The band of the C-O stretch of CO bonded to Ru (the higher in wavenumber of 2 such; one mode per cell) at the reacting site before the step O-Ru(C5H5)(CO)2* + H2O → O-Ru(OH)(CO)2* + CpH (earlier: RuCpEt(CO)2 binds at O-H and loses Et as C2H6) on (101) surface of α-cristobalite SiO2 with 4.9 Q³ silanols/nm² (lateral cell size 1.6 nm²) was studied in PBEsol (remark: such values missed their lab check in r2SCAN+rVV10), where its harmonic wavenumber equals 2063 cm⁻¹.